Crystal	Symmetry	Case	Theory	Remark	Surface energy referenced to the bulk and molecular H₂ [J m⁻²]
ordered Si₀.₅Ge₀.₂₅Sn₀.₂₅	R3m, rhombohedral	(11-20) face, slab thickness 4.1 Å, H-passivated	LDA	doubtful: it includes the strain energy of another functional's geometry	0.062